fluorine-on-oxygen substitutional defect in amorphous indium-gallium-zinc oxide (In:Ga:Zn molar ratio of 1:1:4), on a fourfold-coordinated O site with Zn neighbors at 1.94, 1.99, 2.01 and 2.02 Å in the defect-free host by DD-PBE0 (remark: a learned potential made the glass; not checked against measurements; one site in one model; may include the glass's own relaxation) → (+1/−1) thermodynamic transition level below the conduction band edge -0.42 eV
fluorine-on-oxygen substitutional defect in amorphous indium-gallium-zinc oxide (In:Ga:Zn molar ratio of 2:3:1), O site, first shell in the undefected cell: 2 Ga at 1.86, 2.06 Å + 2 In at 2.20, 2.23 Å by r2SCAN (remark: a learned potential made the glass; not checked against measurements; one site in one model; in a larger cell the conduction band may take its electrons; includes a lasting rearrangement of the glass) → (+1/−1) thermodynamic transition level below the conduction band edge -0.73 eV
oxygen interstitial defect in amorphous In-Ga-Zn oxide of metal composition In:Ga:Zn = 1:4:1, at a site where it rests at charge 0 as a peroxide ion, with O bonded to Ga at 1.85 Å, and O bonded to Ga at 1.87 Å, Ga at 2.26 Å by DD-PBE0 (remark: a learned potential made the glass; not checked against measurements, and a related check on crystals missed; one site in one model; includes a lasting rearrangement of the glass) → (0/−2) thermodynamic transition level below the conduction band edge 1.91 eV, (0/−2) thermodynamic transition level above the valence band edge 2.05 eV
O-vacancy defect in low-density a-InGaZnO4 (5.24 g cm⁻³), sample #3, 168 atoms by DD-PBE0 (remark: a learned potential made the glass; not checked against measurements; corrected for the glass's own relaxation) → energy of the conduction band minimum relative to the (+2/0) transition level, between each charge state's most favourable site 0.34 eV
nitrogen-on-oxygen substitutional defect in amorphous indium-gallium-zinc oxide (In:Ga:Zn molar ratio of 1:3:2), site: O, original first shell: 3 Ga at 1.86/1.87/2.19 Å + 1 In at 2.30 Å by DD-PBE0 (remark: a learned potential made the glass; not checked against measurements, and a related check on crystals missed; a single hole may be bound too weakly; one site in one model; includes a lasting rearrangement of the glass) → donor ionization energy (+1/0) 1.21 eV, (+1/0) thermodynamic transition level above the valence band edge 2.69 eV
nitrogen-on-oxygen substitutional defect in amorphous indium-gallium-zinc oxide (In:Ga:Zn molar ratio of 3:2:1), O site, original bond lengths 1.84 Å (Ga), 2.08 Å (In), 2.11 Å (In) by HSE06 (relaxed in HSE06) (remark: a learned potential made the glass; not checked against measurements, and a related check on crystals missed; the RPA puts such levels lower in energy; one site in one model) → (+1/−1) thermodynamic transition level below the conduction band edge 0.40 eV
an O vacancy in amorphous In-Ga-Zn oxide (In:Ga:Zn = 2:1:1), 171-atom sample no. 1 by DD-PBE0 (remark: a learned potential made the glass; not checked against measurements; corrected for the glass's own relaxation) → energy of the conduction band minimum relative to the (+2/0) transition level, between each charge state's most favourable site 0.15 eV
self-trapped holes (a peroxide at charge +2) in amorphous In-Ga-Zn oxide (In:Ga:Zn = 2:1:2), on atoms within a few Å of an O site at the top of the valence band, originally bonded to In at 2.02 Å, In at 2.08 Å, Zn at 2.14 Å by HISS (remark: a learned potential made the glass; not checked against measurements, and a related check on crystals missed; one site in one model; includes a lasting rearrangement of the glass) → (+2/0) thermodynamic transition level below the conduction band edge 1.85 eV, (+2/0) thermodynamic transition level above the valence band edge 1.30 eV
N on O's site in amorphous In-Ga-Zn oxide (In:Ga:Zn = 2:2:1), at an O site originally bonded to In at 2.04 Å, In at 2.06 Å, In at 2.07 Å by HSE06 (relaxed in HSE06) (remark: a learned potential made the glass; not checked against measurements, and a related check on crystals missed; the RPA puts such levels lower in energy; one site in one model) → (+1/−1) thermodynamic transition level below the conduction band edge 1.09 eV
N on O's site in amorphous Ga-Zn oxide (Ga:Zn = 1:5), at an O site originally bonded to Zn at 1.90 Å, Zn at 1.95 Å, Zn at 1.99 Å, Zn at 2.06 Å by HISS (remark: a learned potential made the glass; not checked against measurements, and a related check on crystals missed; one site in one model) → (+1/−1) thermodynamic transition level below the conduction band edge 1.67 eV, (+1/−1) thermodynamic transition level above the valence band edge 1.73 eV
one H atom captured in an O vacancy in a-InGaZnO_x (In:Ga:Zn = 5:1:3), site mean by DD-PBE0 (remark: a learned potential made the glass; not checked against measurements; leaves out sites that trap nothing, so probably too deep for the whole film; some of its traps are shallow in r2SCAN, and may ionise in a larger cell) → (+1/−1) thermodynamic transition level below the conduction band edge -0.66 eV, CTL (+1/-1) depth from the CBM, including any downhill hop at each charge -0.92 eV
chlorine-on-oxygen substitutional defect in amorphous indium-gallium-zinc oxide (In:Ga:Zn molar ratio of 1:2:1), O site whose first coordination shell was Ga, Ga, Zn and In at 1.95, 1.98, 2.03 and 2.16 Å, respectively by HISS (remark: a learned potential made the glass; not checked against measurements; one site in one model) → (+1/−1) thermodynamic transition level below the conduction band edge -0.29 eV